Computed values

We ran LDA on a 2D sheet of MoSeTe (remark: doubtful) and found that its ionization energy is 5.79 eV.
We ran PBE+D3 on TlAlPAs (space group P3m1) (on the lattice of InAlPAs) and found that its modulus of rigidity (Hill average) is 28.24 GPa, its VRH Young's modulus is 74.43 GPa, its C11 is 106.1 GPa, its C12 is 51.39 GPa, its C13 is 39.91 GPa and its C33 is 139.6 GPa.
When hexagonal AlBNP (space group P6̄m2) is calculated with PET-OMAD-S+D3(BJ) (machine-learned potential), the volume per atom is 13.7 Å³/atom.
When PbZnSSe (space group P4/mmm) is calculated with PBEsol, the ΔH_f is -0.35 eV/atom.